We ran rev-vdW-DF2 on MoO$_2$Br$_2$ adsorbed on Mo(110) already carrying 23.2 B adatoms per square nanometre (A = 1.12 nm²) and found that its molybdenum–bromine bond length in the adsorbate is 2.40 Å and its d$_{max}$(Mo-O) within the adsorbate is 1.70 Å.